Within PET-OMAD-S+D3(BJ) (machine-learned potential), β-InSe (space group #194) is found to have a shear modulus (Hill average) of 13.61 GPa, a Young's modulus (Hill average) of 35.95 GPa, an elastic constant C11 of 63.95 GPa, an elastic constant C12 of 24.61 GPa, an elastic constant C13 of 17.12 GPa and an elastic constant C33 of 56.64 GPa.
Within r2SCAN, tetragonal SnSi9 (space group #82) is found to have a hole mass (harmonic mean over directions) of 0.212 m_e.